Simulation summary

Task: estimate the r²SCAN result for BGa₂Mn₂Y₂ [C2/m].
Answer: mean distance from the B site to its 2 nearest neighbours 1.981 Å